Computed values

| Crystal | Space group | Theory | Remark | Energy of mixing from CaAl2Ge2 and CaSn2Ge2 in the P-3m1 structure [meV/atom] |
|---|---|---|---|---|
| monoclinic Ca2AlSn3Ge4 | Cm, monoclinic | DFT-r2SCAN | doubtful: the cell and its end members may not have kept one structure | 35.78 |